Compound  Symmetry  Case  Theory  Remark  Result
In2Ga4As3P3  Cm, #8  -  rSCAN  -  hole eff. mass (directional harmonic avg.) 0.155 m_0
Sn2PbCdZnSe5  Cm, #8  -  PET-OMat-S (machine-learned potential)  -  max. Γ phonon freq. (computed cell) 170.4 1/cm
SrCu2S2  I4/mmm  neutral S-on-Cu antisite, 45-atom cell, from the pure elements  r²SCAN  doubtful: it includes the strain energy of another functional's geometry  E_form 2.22 eV
half-Heusler LuPtBi  F-43m  neutral Lu vacancy, 24-atom cell  LDA  -  electronic DOS in a window of about ±0.4 eV centered on the Fermi energy 0.337 states/eV per atom
cubic cobalt diselenide  -  -  r²SCAN  -  magnetic moment per atom 0.32 μB/atom
KNa2AsO4  I-42m  -  r²SCAN  -  ΔHf -1.89 eV per atom
BaSr3Sn4O8  P1, #1  -  SevenNet-l3i5+D3(BJ) (machine-learned potential)  -  volume per atom 17.9 Å3/atom
W3MoSe8  Pmm2, #25  neutral vacancy on the W sublattice (V(W)) (site 3 of 3), supercell of 24 atoms  HSEsol  doubtful: the step to a band edge, which was taken from another method's bands, may not hold here  calculated largest eigenvalue gap in the neighborhood of the Fermi level 0.355 eV; calculated E_LUMO − E_HOMO 0.015 eV
LuYO3  P3m1, #156  -  HSE06  -  calculated largest eigenvalue gap in the neighborhood of the Fermi level 5.998 eV; calculated E_LUMO − E_HOMO 5.998 eV
Zn4S2SeTe  Pm, #6  -  r²SCAN  -  volume per atom 22.5 Å3/atom
CaMgNi4  F-43m  In substituting for Mg, 1 in 4  GGA-PBEsol  -  a 6.915 angstrom; average nearest-neighbor distance at the 16-coordinate dopant site 2.897 angstrom; ΔV_atom/V_atom 0.397 %
GaAs (gallium arsenide)  P3m1, #156  P substitutional on As (P(As)), substitution level 1/18  r²SCAN  -  substitution energy -0.08 eV
TaWSi4  Cmmm, #65  neutral Ta-on-W antisite (Ta(W)), pure-element reservoirs, 36-atom supercell  r2SCAN+SOC  doubtful: it includes the strain energy of another functional's geometry  E_form -0.32 eV
Si2AsP  -  neutral P-on-As antisite (P(As)) (site 2 of 3) in a sheet, supercell of 36 atoms  LDA  doubtful  E_vac − E_VBM 5.91 eV
Ga3AlP2As2  P1, #1  Zn substitutional on Al (Zn(Al)), substitution level 1/4  r²SCAN  -  a 3.931 angstrom; unit-cell parameter b 6.809 angstrom; lattice constant c 6.799 angstrom; average nearest-neighbor distance at the 4-coordinate dopant site 2.384 angstrom; ΔV_atom/V_atom -0.290 %
W2S3Te  Pmn21  sheet, 2 layers  PBE+D3(BJ)  doubtful  E_vac − E_VBM 3.95 eV
SnSi5Ge6  Cm, #8  neutral Sn-on-Si antisite (Sn(Si)) (site 4 of 5), supercell of 36 atoms  GFN1-xTB (tight binding)  -  calculated largest eigenvalue gap in the neighborhood of the Fermi level 0.332 eV; calculated E_LUMO − E_HOMO 0.332 eV
PbSnSeS2  -  nanosheet  rev-vdW-DF2  doubtful  WF 6.54 eV
Si2CGe  Pmm2, #25  -  GFN1-xTB (tight binding)  -  electronic DOS in a window of about ±0.4 eV centered on the Fermi energy 0.053 states/eV per atom
MgZn4SSe4  Cm, #8  Te substitutional on Se (Te(Se)) (site 3 of 4), substitution level 1/12  GGA-PBE  -  a 7.043 angstrom; unit-cell parameter b 4.066 angstrom; lattice constant c 16.86 angstrom; average nearest-neighbor distance at the 4-coordinate dopant site 2.684 angstrom; ΔV_atom/V_atom 1.653 %
GeSiO4  Pmn21, #31  -  GGA-PBE  -  volume per atom 8.9 Å3/atom
MnGaSn (100) surface  P4/nmm, #129  8.1 Å thick film  LDA  -  calculated bandgap energy 0.00 eV
LiHg3  -  (0001) slab, approximately 7 Å thick, with Cu on the outermost Hg sites  r²SCAN  -  WF 3.69 eV
NaH (sodium hydride)  Fm-3m, #225  -  rev-vdW-DF2  -  vL (polycrystal) 6.474 km/s; transverse wave speed cT in a polycrystalline solid 4.123 km/s; Debye temperature from elastic constants 566.0 K